First-principles data

compound & space group & case & theory & result \\
\hline
Sn$_4$Ag$_3$AuBa$_2$ & P-4m2 & substitutional Pd on the Au site, site fraction 1/4 & DFT-r2SCAN & cell length a 4.844 Å; c-axis length 11.37 Å; average bond length at the dopant site (4 nearest neighbors) 2.715 Å; change in average atomic volume -0.327 % \\
MgCa$_2$S$_3$ & Immm & - & DFT-HSE06 & cell length a 3.896 Å; b-axis lattice constant 5.595 Å; c-axis length 11.72 Å; ρ$_{calc}$ 2.608 g/cc; average distance from each atom to its closest neighbor 2.710 Å; average distance from S to its 6 nearest neighbors 2.773 Å \\
AlZnCuBa & R3m & - & DFT-r2SCAN & cell length a 4.355 Å; c-axis length 17.54 Å \\
ordered Hg$_{0.5}$Zn$_{0.5}$S$_{0.75}$Se$_{0.25}$ & Pm & substitutional Te on the S site (site 2 of 3), site fraction 1/12 & DFT-r2SCAN & cell length a 7.047 Å; b-axis lattice constant 4.071 Å; c-axis length 7.081 Å; average bond length at the dopant site (4 nearest neighbors) 2.668 Å; change in average atomic volume 2.254 % \\